Calculated properties

palladium nickel silicide (PdNiSi₂) (Pmn2₁), (100)-oriented surface, 11.9 Å thick; GGA-PBE; density of states within about 0.2 eV of the Fermi energy 0.396 states/eV per atom
rock-salt titanium(III) nitride, (001)-oriented surface, 4.3 Å thick; GGA-PBE; density of states within about 0.2 eV of the Fermi energy 0.578 states/eV per atom
ordered TiGe₀.₅Si₁.₅ (C2), (100)-oriented surface, 8.4 Å thick; BLYP; density of states within about 0.2 eV of the Fermi energy 0.485 states/eV per atom
2H-tantalum disulphide, atomically thin sheet, 2-layer slab; optB88-vdW; density of states within about 0.2 eV of the Fermi energy 0.766 states/eV per atom
HfWN2 (P-6m2), (11-20) surface, 7.3 Å film; GGA-PBEsol; density of states within about 0.2 eV of the Fermi energy 0.547 states/eV per atom
FePtPd₂Ni₂ intermetallic (C2), (100)-oriented surface, 4.3 Å thick; GGA-PBE; density of states within about 0.2 eV of the Fermi energy 1.117 states/eV per atom; spin polarization near the Fermi level -60.69 %; maximum site-projected spin moment 3.161 Bohr magnetons
AlBNP (Cm); GGA-PBE; density of states within about 0.2 eV of the Fermi energy 0.129 states/eV per atom
SbGaSe2Te (Cm); vdW-DF2 (remark: doubtful); density of states within about 0.2 eV of the Fermi energy 0.164 states/eV per atom
NiFe intermetallic (C2/m), (100)-oriented surface, 16.5 Å thick; r²SCAN; density of states within about 0.2 eV of the Fermi energy 0.839 states/eV per atom; spin polarization near the Fermi level -63.15 %; maximum site-projected spin moment 3.108 Bohr magnetons
tantalum niobium nitride (TaNb₅N₆) (P-62m), (10-10)-oriented surface, 8.9 Å thick; RPBE; density of states within about 0.2 eV of the Fermi energy 0.564 states/eV per atom
TaWN2 (P-6m2), (11-20) surface, 4.4 Å film; GGA-PBE; density of states within about 0.2 eV of the Fermi energy 0.878 states/eV per atom
aluminum iron silicide (AlFe₂Si) (Fm-3m); GGA-PBEsol; density of states within about 0.2 eV of the Fermi energy 0.776 states/eV per atom; average Fermi velocity 3.211 10⁵ m/s
niobium(IV) sulfide (NbS₂) (P4₂/mnm), (100)-oriented surface, 15.0 Å thick; GGA-PBEsol; density of states within about 0.2 eV of the Fermi energy 0.621 states/eV per atom
CuBi intermetallic (P6₃/mmc), (11-20)-oriented surface, 6.5 Å thick; GGA-PBEsol; density of states within about 0.2 eV of the Fermi energy 0.556 states/eV per atom
PtNiGeSi (Pmc2₁); DFT-LDA; density of states within about 0.2 eV of the Fermi energy 0.240 states/eV per atom
MgCuAl₂ intermetallic (Cmcm), (001)-oriented surface, 14.1 Å thick; rev-vdW-DF2; density of states within about 0.2 eV of the Fermi energy 0.371 states/eV per atom
lithium vanadium oxide (LiVO₂) (R-3m); r²SCAN; density of states within about 0.2 eV of the Fermi energy 0.512 states/eV per atom; average Fermi velocity 2.961 10⁵ m/s
ZrSnS₂Se₂ (P2/m); LDA (VWN) (remark: doubtful); density of states within about 0.2 eV of the Fermi energy 0.185 states/eV per atom
niobium rhenium silicide (NbReSi) (P-62m), (10-10)-oriented surface, 6.0 Å thick; r²SCAN; density of states within about 0.2 eV of the Fermi energy 0.871 states/eV per atom
gold (Au), thin (311)-oriented layer, around 12 angstroms thick, outermost gold swapped out for aluminum; GGA-PBE; density of states within about 0.2 eV of the Fermi energy 0.344 states/eV per atom
GaSn intermetallic (P6₃/mmc), (10-10)-oriented surface, 7.6 Å thick; GGA-PBE; density of states within about 0.2 eV of the Fermi energy 0.549 states/eV per atom
barium nickel arsenide (BaNi₂As₂) (C2/m); r²SCAN; density of states within about 0.2 eV of the Fermi energy 0.653 states/eV per atom
W₂Mo₅ intermetallic (C2/m), (100)-oriented surface, 14.0 Å thick; GGA-PBEsol; density of states within about 0.2 eV of the Fermi energy 0.750 states/eV per atom
RuAsN (Pmn21), (100) surface, 8.5 Å film; LDA+SOC; density of states within about 0.2 eV of the Fermi energy 0.443 states/eV per atom